Simulation summary

Task: estimate the r2SCAN + SOC result for rhombohedral PbHg2TeO6 (R-3, no. 148).
Answer: valence spin splitting 0.00 meV, valence spin splitting coefficient α 0.00 eV Å, conduction spin splitting 0.00 meV and conduction spin splitting coefficient α 0.00 eV Å

Q: What does r2SCAN + SOC give for cubic Ra2InNbO6 (Fm-3m, no. 225)?
A: The valence spin splitting is 0.00 meV, the valence spin splitting coefficient α is 0.00 eV Å, the conduction spin splitting is 0.00 meV and the conduction spin splitting coefficient α is 0.00 eV Å.

Q: What does r2SCAN + SOC give for monoclinic PbZrSiO5 (C2/c, no. 15)?
A: The valence spin splitting is 0.00 meV, the valence spin splitting coefficient α is 0.00 eV Å, the conduction spin splitting is 0.00 meV and the conduction spin splitting coefficient α is 0.00 eV Å.

Task: estimate the r2SCAN + SOC result for K4BaV2S8 (Ibam).
Answer: valence spin splitting 0.00 meV, valence spin splitting coefficient α 0.00 eV Å, conduction spin splitting 0.00 meV and conduction spin splitting coefficient α 0.00 eV Å

Task: estimate the r2SCAN + SOC result for rhombohedral BSeF (R3m, no. 160).
Answer: valence spin splitting 0.00 meV, conduction spin splitting 0.00 meV and conduction spin splitting coefficient α 0.23 eV Å

Task: estimate the r2SCAN + SOC result for triclinic SrGa2(SeO3)4 (P-1, no. 2).
Answer: valence spin splitting 0.00 meV, valence spin splitting coefficient α 0.00 eV Å, conduction spin splitting 0.00 meV and conduction spin splitting coefficient α 0.00 eV Å

Q: What does r2SCAN + SOC give for rhombohedral PbCd2HfO6 (R3, no. 146)?
A: The valence spin splitting is 20 meV, the valence spin splitting coefficient α is 0.07 eV Å and the conduction spin splitting is 0.00 meV.

Task: estimate the r2SCAN + SOC result for Bi3InS6 (R3m).
Answer: valence spin splitting 15 meV, valence spin splitting coefficient α 0.24 eV Å, conduction spin splitting 11 meV and conduction spin splitting coefficient α 0.45 eV Å

Task: estimate the r2SCAN + SOC result for monoclinic Rb2NbSe2S (C2/m, no. 12).
Answer: valence spin splitting 0.00 meV, valence spin splitting coefficient α 0.00 eV Å, conduction spin splitting 0.00 meV and conduction spin splitting coefficient α 0.00 eV Å

Q: What does r2SCAN + SOC give for Cs2RbYF6 (P-1)?
A: The valence spin splitting is 0.00 meV, the valence spin splitting coefficient α is 0.00 eV Å, the conduction spin splitting is 0.00 meV and the conduction spin splitting coefficient α is 0.00 eV Å.

Q: What does r2SCAN + SOC give for tetragonal Sr2CoH5 (I4mm, no. 107)?
A: The valence spin splitting is 3 meV and the conduction spin splitting is 13 meV.

Q: What does r2SCAN + SOC give for trigonal AgIn(BF4)2 (P-3, no. 147)?
A: The valence spin splitting is 0.00 meV, the valence spin splitting coefficient α is 0.00 eV Å, the conduction spin splitting is 0.00 meV and the conduction spin splitting coefficient α is 0.00 eV Å.

Q: What does r2SCAN + SOC give for triclinic C29H35NO6 (P1, no. 1)?
A: The valence spin splitting is 0.00 meV and the conduction spin splitting is 0.00 meV.

Task: estimate the r2SCAN + SOC result for beta-K2SO4-type cesium tetrachlorozincate.
Answer: valence spin splitting 0.00 meV, valence spin splitting coefficient α 0.00 eV Å, conduction spin splitting 0.00 meV and conduction spin splitting coefficient α 0.00 eV Å

Q: What does r2SCAN + SOC give for monoclinic AsIO5 (Cc, no. 9)?
A: The valence spin splitting is 5 meV, the valence spin splitting coefficient α is 0.18 eV Å, the conduction spin splitting is 12 meV and the conduction spin splitting coefficient α is 0.19 eV Å.

Q: What does r2SCAN + SOC give for H2S (I41/acd)?
A: The valence spin splitting is 0.00 meV, the valence spin splitting coefficient α is 0.00 eV Å, the conduction spin splitting is 0.00 meV and the conduction spin splitting coefficient α is 0.00 eV Å.

Q: What does r2SCAN + SOC give for orthorhombic ordered GeTe0.25Se0.75 (Pmn21, no. 31)?
A: The valence spin splitting is 72 meV and the conduction spin splitting is 0.00 meV.

Task: estimate the r2SCAN + SOC result for monoclinic CaSnI4 (C2/m, no. 12).
Answer: valence spin splitting 0.00 meV, valence spin splitting coefficient α 0.00 eV Å, conduction spin splitting 0.00 meV and conduction spin splitting coefficient α 0.00 eV Å

Q: What does r2SCAN + SOC give for orthorhombic FrLi2Bi (Pmmn, no. 59)?
A: The valence spin splitting is 0.00 meV, the valence spin splitting coefficient α is 0.00 eV Å, the conduction spin splitting is 0.00 meV and the conduction spin splitting coefficient α is 0.00 eV Å.

Q: What does r2SCAN + SOC give for triclinic C10H17N3PbS2 (P-1, no. 2)?
A: The valence spin splitting is 0.00 meV, the valence spin splitting coefficient α is 0.00 eV Å, the conduction spin splitting is 0.00 meV and the conduction spin splitting coefficient α is 0.00 eV Å.

Task: estimate the r2SCAN + SOC result for rhombohedral NaLi2LaBr6 (R3, no. 146).
Answer: valence spin splitting 4 meV, valence spin splitting coefficient α 0.08 eV Å and conduction spin splitting 10 meV

Task: estimate the r2SCAN + SOC result for monoclinic C14H14N4O4Zn (Cc, no. 9).
Answer: valence spin splitting 0.00 meV and conduction spin splitting 0.00 meV

Q: What does r2SCAN + SOC give for BaLaInS4 (P21/m)?
A: The valence spin splitting is 0.00 meV, the valence spin splitting coefficient α is 0.00 eV Å, the conduction spin splitting is 0.00 meV and the conduction spin splitting coefficient α is 0.00 eV Å.

Q: What does r2SCAN + SOC give for cubic Mg2Hg2OF6 (Fd-3m, no. 227)?
A: The valence spin splitting is 0.00 meV, the valence spin splitting coefficient α is 0.00 eV Å, the conduction spin splitting is 0.00 meV and the conduction spin splitting coefficient α is 0.00 eV Å.

Task: estimate the r2SCAN + SOC result for triclinic C14H6CrO6S (P-1, no. 2).
Answer: valence spin splitting 0.00 meV, valence spin splitting coefficient α 0.00 eV Å, conduction spin splitting 0.00 meV and conduction spin splitting coefficient α 0.00 eV Å

Q: What does r2SCAN + SOC give for triclinic C13H12N2O3 (P-1, no. 2)?
A: The valence spin splitting is 0.00 meV, the valence spin splitting coefficient α is 0.00 eV Å, the conduction spin splitting is 0.00 meV and the conduction spin splitting coefficient α is 0.00 eV Å.

Q: What does r2SCAN + SOC give for CaZnAsF (P4/nmm)?
A: The valence spin splitting is 0.00 meV, the valence spin splitting coefficient α is 0.00 eV Å, the conduction spin splitting is 0.00 meV and the conduction spin splitting coefficient α is 0.00 eV Å.

Task: estimate the r2SCAN + SOC result for tetragonal RbCuC2 (P4/mmm, no. 123).
Answer: valence spin splitting 0.00 meV, valence spin splitting coefficient α 0.00 eV Å, conduction spin splitting 0.00 meV and conduction spin splitting coefficient α 0.00 eV Å

Task: estimate the r2SCAN + SOC result for BaCa3Se4 (P63/mmc).
Answer: valence spin splitting 0.00 meV, valence spin splitting coefficient α 0.00 eV Å, conduction spin splitting 0.00 meV and conduction spin splitting coefficient α 0.00 eV Å

Task: estimate the r2SCAN + SOC result for monoclinic LiBa2GeH (P21/m, no. 11).
Answer: valence spin splitting 0.00 meV, valence spin splitting coefficient α 0.00 eV Å, conduction spin splitting 0.00 meV and conduction spin splitting coefficient α 0.00 eV Å

Q: What does r2SCAN + SOC give for orthorhombic Ba9La3Mg5Nb7O36 (Pmm2, no. 25)?
A: The valence spin splitting is 0.00 meV and the conduction spin splitting is 0.00 meV.

Q: What does r2SCAN + SOC give for monoclinic CaBiBS4 (C2/m, no. 12)?
A: The valence spin splitting is 0.00 meV, the valence spin splitting coefficient α is 0.00 eV Å, the conduction spin splitting is 0.00 meV and the conduction spin splitting coefficient α is 0.00 eV Å.